| Crystal | Symmetry | Functional | Energy spacing of the two uppermost valence bands [eV] |
|---|---|---|---|
| SrYAuS3 | P21/m | r²SCAN | 0.76 |
| C12H8N4S | C2/c | r²SCAN+rVV10 | 0.00 |